Simulation summary

[HSE06 hybrid DFT] Gd3SbO3 (C2/m), Ba_Gd (site 2 of 3), 8.33% Ba substitution (remark: not the ground state; doubtful: the k-mesh, or the interpolation on it, may be too coarse): total spin magnetic moment of the cell = 76 μB
[r2SCAN meta-GGA] Ga2CoIr (P4/mmm), Rh_Co, on 1 of 8 sublattice sites (remark: doubtful): total spin magnetic moment of the cell = 4.894 μB
[r2SCAN meta-GGA] Ba3SiO5 (I4/mcm), Ir_Si, on 1 of 4 sublattice sites: total spin magnetic moment of the cell = 1 μB, highest spin magnetic moment among all atomic sites = 0.412 μB
[r2SCAN meta-GGA] Al4ZnMgO8 (R3m), neutral v_Zn, supercell size: 56 atoms: total spin magnetic moment of the cell = 2 μB, highest spin magnetic moment among all atomic sites = 0.237 μB
[PBEsol+D3(BJ)] MgCa2Si2O7 (P-42_1m), Au_Mg, on 1 of 4 sublattice sites: total spin magnetic moment of the cell = 1 μB, highest spin magnetic moment among all atomic sites = 0.460 μB
[vdW-DF-cx] MoCuO4-III, Cl_O (next to 1 Cu and 2 Mo), 12.5% Cl substitution (remark: not the ground state): total spin magnetic moment of the cell = 1 μB, highest spin magnetic moment among all atomic sites = 0.399 μB
[r2SCAN+D3(BJ)] PtLaSbO6 (P312), neutral v_Sb, supercell size: 54 atoms: total spin magnetic moment of the cell = 5 μB, highest spin magnetic moment among all atomic sites = 0.462 μB
[optB88-vdW] TlLiNa2Cl6 (R3), neutral Na_Tl, supercell size: 40 atoms: total spin magnetic moment of the cell = 1.998 μB, highest spin magnetic moment among all atomic sites = 0.381 μB
[DFT (PBEsol)] GdSF (P4/nmm), neutral v_F, supercell size: 24 atoms (remark: doubtful): total spin magnetic moment of the cell = 55.22 μB, highest spin magnetic moment among all atomic sites = 6.846 μB
[r2SCAN meta-GGA] CdSc2Se4 (I4_1/amd), Mn_Sc, on 1 of 8 sublattice sites: total spin magnetic moment of the cell = 4 μB, highest spin magnetic moment among all atomic sites = 4.066 μB
[TASK] Sr2TeBr2 (P-3m1), neutral Br vacancy, 30-atom cell: total spin magnetic moment of the cell = 1.013 μB, highest spin magnetic moment among all atomic sites = 0.042 μB
[HSE06 hybrid DFT] double perovskite TaAlSr2O6 (Fm-3m), Rh_Ta, on 1 of 4 sublattice sites: total spin magnetic moment of the cell = 2 μB, highest spin magnetic moment among all atomic sites = 1.169 μB
[DFT (PBEsol)] FeSeS (P2_13), neutral v_Se, supercell size: 24 atoms (remark: doubtful: the moment doesn't fit the electron count, so bands are partly filled on this k-mesh): total spin magnetic moment of the cell = 1.118 μB, highest spin magnetic moment among all atomic sites = 0.296 μB
[SOGGA11] Ga6InP3As4 (R3m), neutral P_Ga (site 4 of 6), supercell size: 42 atoms: total spin magnetic moment of the cell = 0.000 μB, highest spin magnetic moment among all atomic sites = 0.000 μB
[SCAN+rVV10] NbBiBa2O6 (R3), neutral v_Ba (site 1 of 2), supercell size: 30 atoms (remark: doubtful): total spin magnetic moment of the cell = 0.316 μB, highest spin magnetic moment among all atomic sites = 0.095 μB
[DFT (PBEsol)] Al3Sc4N7 (Cm), neutral v_Al (site 1 of 3), supercell size: 42 atoms (remark: doubtful): total spin magnetic moment of the cell = 0.946 μB